Simulation summary

Mg3Zn3S5Se (space group P3m1) (-1.5% uniaxial strain along [11-20]) was studied in PET-MAD-S 1.6 (machine-learned potential), where its strain energy equals 1.096 meV per atom and its uniaxial stress (+ tensile, − compressive) equals -1.101 GPa.